DFT results

Formula, Space group, Functional, Remark, Result
Ni3GaAl4Si, No. 156, DFT-r2SCAN, -, volume per atom 14.5 A^3/atom
LiAgSn2Te3, No. 160, DFT-r2SCAN, without LO-TO splitting, highest Γ-point phonon frequency 284 cm^-1